DFT results

zircon-type LuVO4, substitutional La on the Lu site (La_Lu), 1 out of 6 | DFT-r2SCAN | substitution energy: 0.37 eV
In4P3Sb [P1], Ge substituting for Sb (site 1 of 2), 1 in 4 | DFT-r2SCAN (remark: doubtful) | substitution energy: 0.59 eV
As1 Ca1 Pt1 [#26], substitutional Sc on the Ca site (Sc_Ca) (next to 4 As and 6 Pt), 1 out of 8 | DFT-HSE06 | substitution energy: 0.10 eV
As1 Sb1 Sn1 Zn1 [#9], substitutional Hg on the Zn site (Hg_Zn), 1 out of 8 | DFT-PBEsol | substitution energy: 0.49 eV
Ga3 La2 Ni1 Pt4 [#21], substitutional Pb on the Ga site (Pb_Ga) (5-fold site), 1 out of 9 | r2SCAN+SOC (remark: doubtful: it includes the strain energy of another functional's geometry) | substitution energy: 1.47 eV
Al1 As3 In5 P3 [#1], substitutional Sb on the P site (Sb_P) (site 3 of 3), 1 out of 6 | DFT-r2SCAN | substitution energy: 0.76 eV
NiSi2 [Fm-3m], Co substituting for Si, 1 in 32 | DFT-r2SCAN (remark: doubtful) | substitution energy: -0.39 eV
ordered Cd0.5Hg0.5S0.5Se0.5 [#6], substitutional Mg on the Cd site (Mg_Cd) (site 1 of 2), 1 out of 8 | PET-OMat-S (machine-learned potential) | substitution energy: -1.36 eV
tetradymite-type Bi2Te2Se [#166], substitutional Zr on the Bi site (Zr_Bi), 1 out of 14 | r2SCAN+D3(BJ) (remark: doubtful) | substitution energy: -1.88 eV
Al1 Cu2 Ti1 [#225], substitutional Re on the Ti site (Re_Ti), 1 out of 8 | PET-OMAD-S (machine-learned potential) | substitution energy: 2.49 eV
InAl2BN4 [P-42m], Sc substituting for In, 1 in 8 | DFT-HSE06 (remark: doubtful: it includes the strain energy of another functional's geometry) | substitution energy: -3.23 eV
I4 Te1 [#2], substitutional Se on the I site (Se_I) (1-fold site), 1 out of 24 | r2SCAN+D3(BJ) (remark: doubtful: it includes the strain energy of another functional's geometry) | substitution energy: 1.77 eV
NaScP2S6 [Fdd2], Bi substituting for S (site 2 of 3), 1 in 24 | DFT-PBEsol | substitution energy: 2.58 eV
Ga2 Ru1 Sc4 Zn1 [#166], substitutional Ir on the Ru site (Ir_Ru), 1 out of 4 | MS1 (remark: doubtful: it includes the strain energy of another functional's geometry) | substitution energy: -0.69 eV
Hf4FeGa [P4/mcc], Al substituting for Ga, 1 in 4 | DFT-PBEsol | substitution energy: 0.48 eV
Ca1 O4 W1 [#88], substitutional Mg on the W site (Mg_W), 1 out of 8 | DFT-r2SCAN | substitution energy: 9.08 eV
chalcopyrite LiAlTe2, substitutional Ga on the Al site (Ga_Al), 1 out of 16 | MACE-MPA-0 (machine-learned potential) | substitution energy: 0.37 eV
ordered Ga0.4Al0.6 [#166], substitutional Zn on the Al site (Zn_Al) (next to 6 Al and 6 Ga), 1 out of 21 | DFT-PBEsol | substitution energy: 0.10 eV
La2 Mg4 Pd1 Pt1 [#38], substitutional Lu on the La site (Lu_La) (next to 10 Mg and 3 Pd), 1 out of 6 | r2SCAN+SOC | substitution energy: 0.28 eV
Ge1 In1 S4 Y1 [#4], substitutional Zr on the Y site (Zr_Y), 1 out of 4 | DFT-PBEsol | substitution energy: 1.84 eV
Au4 Cu1 Sn3 [#187], substitutional Cd on the Cu site (Cd_Cu), 1 out of 4 | DFT-PBEsol | substitution energy: -1.00 eV
Co5 W1 [#189], substitutional Ta on the W site (Ta_W), 1 out of 6 | MACE-MPA-0 (machine-learned potential) | substitution energy: -0.45 eV
S2 Sn1 Te2 W1 [#1], substitutional Se on the S site (Se_S) (site 1 of 4), 1 out of 8 | DFT-r2SCAN (remark: doubtful: it includes the strain energy of another functional's geometry) | substitution energy: 0.29 eV
As2 Cd1 [#98], substitutional Ag on the As site (Ag_As), 1 out of 16 | DFT-HSE06 (remark: doubtful: it includes the strain energy of another functional's geometry) | substitution energy: 1.87 eV
Fe5Al2Si [Fmmm], Ga substituting for Si, 1 in 4 | DFT-r2SCAN (remark: doubtful: it relaxed to a cell whose proportions differ from the given one's by over 8%) | substitution energy: 0.51 eV
B1 Ni1 [#15], substitutional Cl on the B site (Cl_B), 1 out of 16 | DFT-PBEsol | substitution energy: 4.64 eV
G-phase MnAl12, substitutional Ru on the Mn site (Ru_Mn), 1 out of 4 | DFT-HSE06 | substitution energy: -3.36 eV
La2 O2 Pd1 [#139], substitutional Gd on the La site (Gd_La), 1 out of 10 | DFT-PBEsol | substitution energy: -0.12 eV
CaMgIn [I4/mmm], Zn substituting for Mg, 1 in 10 | DFT (LDA) (remark: doubtful: it includes the strain energy of another functional's geometry) | substitution energy: 0.02 eV
ordered HfS1.25Se0.75 [#156], substitutional Nb on the Hf site (Nb_Hf) (site 2 of 4), 1 out of 12 | OFR2 (remark: doubtful: it includes the strain energy of another functional's geometry) | substitution energy: 2.16 eV
Ge3 La8 Se5 [#166], substitutional P on the Se site (P_Se) (site 1 of 3), 1 out of 10 | DFT (LDA) (remark: doubtful: it includes the strain energy of another functional's geometry) | substitution energy: 1.08 eV
K5LiSb2 [R-3m], Zn substituting for Li, 1 in 4 | DFT-HSE06 (remark: doubtful: it includes the strain energy of another functional's geometry) | substitution energy: 0.90 eV